DFT results

[a collision-limit estimate on r²SCAN-D4//PBE0-D3(BJ)] gas-phase reaction Cu(nacnac)(CNMe) → Cu(nacnac) + CNMe, CNMe: methyl isocyanide, nacnac: N,N'-dimethyl-2,4-pentanediiminato (remark: not checked against measurements): upper-limit estimate of log10(k∞ / s⁻¹) at T = 200 °C = -2.3, upper-limit estimate of log10(k∞ / s⁻¹) at T = 300 °C = 1.2
[a collision-limit estimate on ωB97M(2)//PBE0-D3(BJ)] the gas-phase reaction TaCl5(NCMe) → TaCl5 + MeCN, NCMe: acetonitrile (remark: not checked against measurements): upper-limit estimate of log10(k∞ / s⁻¹) at T = 200 °C = 8.4, upper-limit estimate of log10(k∞ / s⁻¹) at T = 300 °C = 10.0, upper-limit estimate of log10(k∞ / s⁻¹) at T = 400 °C = 11.0